Calculated properties

At the HSE06 level, interstitial Si near the interface of SiO2 on Si3N4 (2.4 Å into the amorphous Si3N4 from interface 1, bonded to 2 N + 1 O + 1 Si at charge +2, bonded to 2 N + 1 Si at charge -2) (remark: one site in one model; the glass itself may hold the carrier; includes a wider rearrangement of the stack; this method missed its lab check; includes rebonding) shows a vertical level above valence band of amorphous Si3N4 (charge +2 to +1) of 2.52 eV, a relaxation energy after the vertical transition (charge +2 to +1) of 1.70 eV, a vertical level above valence band of amorphous Si3N4 (charge +1 to +2) of -0.38 eV, a relaxation energy after the vertical transition (charge +1 to +2) of 1.21 eV and a mass-weighted displacement ΔQ between the charge states (+2/+1) of 6.4 amu^½ Å.